{"formula": "the reaction CH3OH* → CH3* + OH* on Ru(0001) precovered with 1.9 (EtCp) per nm²", "case": "1.59 nm² cell", "xc": "RPBE//rev-vdW-DF2", "remark": "a structure isn't fully relaxed; it binds differently on the clean surface; the clean surface's cell may differ in width", "transition-state energy relative to that on the clean surface, both referenced to the gas phase [eV]": 0.15}
{"formula": "the reaction Ti(CH3)2Cp2* → Ti(cyclo[CCHCHCHCH])(CH3)2(Cp)* + H* on Si-terminated C54-TiSi2(111) precovered with 17.6 Ti per nm²", "case": "1.82 nm² cell", "xc": "rev-vdW-DF2", "remark": "this method missed its lab check on clean surfaces' barriers; the program warned about an electronic state; the barrier may be too low, as DFT didn't follow the whole path; the clean surface was searched harder than the layer; it binds differently on the clean surface", "transition-state energy relative to that on the clean surface, both referenced to the gas phase [eV]": -3.09}
{"formula": "reaction HCl* → Cl* + H* on Al-terminated θ-CuAl2(001) precovered with 5.5 Cl per nm²", "case": "simulation cell of 1.46 nm² in the surface plane", "xc": "RPBE//rev-vdW-DF2", "remark": "the clean surface's value is doubtful", "transition-state energy relative to that on the clean surface, both referenced to the gas phase [eV]": 0.45}
{"formula": "reaction Ni(iPr-amd)2* → Ni(CH3CH(CH3)NC(CH3)NC(CH3)CH3)(iPr-amd)* + H* on Al/Ni-terminated NiAl(110) precovered with 12.2 Al per nm²", "case": "1.64 nm² cell, iPr-amd: N,N'-diisopropylacetamidinate", "xc": "rev-vdW-DF2", "remark": "this method missed its lab check on clean surfaces' barriers; the surface itself rearranges; the clean surface was searched harder than the layer", "transition-state energy relative to that on the clean surface, both referenced to the gas phase [eV]": -1.44}
{"formula": "decomposition of chemisorbed OH into hydrogen and oxygen adatoms on Ir(111) pre-covered with 9.7 oxygen atoms per nm²", "case": "simulation cell of 1.03 nm² in the surface plane", "xc": "RPBE//rev-vdW-DF2", "remark": "the barrier may be too high, as the path starts above the reactants' lowest state; the layer rearranges into a higher form than its reference, and a lower one may exist; the search may have missed a lower arrangement of the layer", "transition-state energy relative to that on the clean surface, both referenced to the gas phase [eV]": 1.34}
{"formula": "the reaction RhF* → Rh* + F* on Rh(111) precovered with 23.8 B per nm²", "case": "1.01 nm² cell", "xc": "rev-vdW-DF2", "remark": "this method missed its lab check on clean surfaces' barriers; the layer has a lower arrangement that the search missed; the saddle has no imaginary mode on a rigid slab; the surface itself rearranges; counts from the reactant's rearranged layer", "transition-state energy relative to that on the clean surface, both referenced to the gas phase [eV]": -2.51}
{"formula": "reaction N2H4* → 2 NH2* on Mo(110) precovered with 1.1 PhEt per nm²", "case": "1.75 nm² cell, PhEt: ethylbenzene", "xc": "RPBE//rev-vdW-DF2", "remark": "the clean surface's cell may differ in width", "transition-state energy relative to that on the clean surface, both referenced to the gas phase [eV]": 0.25}
{"formula": "decomposition of adsorbed SiH₃Cl to adsorbed SiH₃ and adsorbed Cl on silicon-terminated tetragonal MoSi₂(112) with 16.9 extra silicon atoms preadsorbed per square nanometer", "case": "simulation cell of 1.24 nm² in the surface plane", "xc": "rev-vdW-DF2", "remark": "this method missed its lab check on clean surfaces' barriers; the layer has a lower arrangement that the search missed; the surface itself rearranges; counts from the reactant's rearranged layer; it binds differently on the clean surface", "transition-state energy relative to that on the clean surface, both referenced to the gas phase [eV]": 0.26}